HfZr2Ag in P4/mmm, tetragonal / DFT-PBEsol (remark: doubtful) / average band velocity magnitude at E_F 2.652 10⁵ m/s
CsCl-type CaPd in Pm-3m, cubic / DFT-PBEsol (remark: doubtful) / average band velocity magnitude at E_F 6.334 10⁵ m/s
TaNb2Al in P4/mmm, tetragonal / DFT (LDA) (remark: doubtful) / average band velocity magnitude at E_F 3.400 10⁵ m/s
TiNbMnRu in P4mm / DFT-r2SCAN (remark: doubtful) / average band velocity magnitude at E_F 4.505 10⁵ m/s